PBEsol gives In4NAs3 (P3m1, #156) (pressure: 3 GPa) a lowest q = 0 optical phonon frequency ν_opt (minus sign if imaginary) of 26.50 cm⁻¹.
HSE06 gives MgGaTlSe2Te2 (C2) (+3% shear strain between [001] and [010]) a lowest q = 0 optical phonon frequency ν_opt (minus sign if imaginary) of 52.51 cm⁻¹.
HSE06 predicts that PtMo5 (Cmmm, #65) has a lowest q = 0 optical phonon frequency ν_opt (minus sign if imaginary) of -36.07 cm⁻¹.
PBEsol predicts that MoPt (Pmma) (-0.5% uniaxial strain along [001]) has a lowest q = 0 optical phonon frequency ν_opt (minus sign if imaginary) of 98.35 cm⁻¹.
r2SCAN gives In2Cu3Ni (P-3m1, #164) a lowest q = 0 optical phonon frequency ν_opt (minus sign if imaginary) of 77.21 cm⁻¹.
r2SCAN predicts that ZnTiF6 (Fm-3m) has a lowest q = 0 optical phonon frequency ν_opt (minus sign if imaginary) of -43.93 cm⁻¹, a direction-averaged optical dielectric constant of 2.367, a long-wavelength index of refraction (isotropic average) of 1.538 and a birefringence (ne − no) of 0.000.
MACE-MPA-0 (machine-learned potential) gives PdTi5 (Cmmm, #65) (+3% [100] uniaxial strain) a lowest q = 0 optical phonon frequency ν_opt (minus sign if imaginary) of 40.99 cm⁻¹.
LDA gives NiSrSeO6 (P312, #149) (pressure: 6 GPa) a lowest q = 0 optical phonon frequency ν_opt (minus sign if imaginary) of 147.4 cm⁻¹.
rVV10 gives Ga5InTe3Se3 (Cm, #8) (-1% [010] uniaxial strain) a lowest q = 0 optical phonon frequency ν_opt (minus sign if imaginary) of 40.63 cm⁻¹.
r²SCAN+D3(BJ)-ATM gives NaBC (P6_3/mmc, #194) ((0001) in-plane biaxial strain of +3%, no out-of-plane cell relaxation) a lowest q = 0 optical phonon frequency ν_opt (minus sign if imaginary) of 161.5 cm⁻¹, a direction-averaged optical dielectric constant of 8.033 and a long-wavelength index of refraction (isotropic average) of 2.834.
r2SCAN gives SnTl2ZnAs4 (I-42m, #121) a lowest q = 0 optical phonon frequency ν_opt (minus sign if imaginary) of 41.06 cm⁻¹.
r²SCAN+rVV10 gives Sn3ZrS3Se5 (P3m1, #156) a lowest q = 0 optical phonon frequency ν_opt (minus sign if imaginary) of 15.65 cm⁻¹.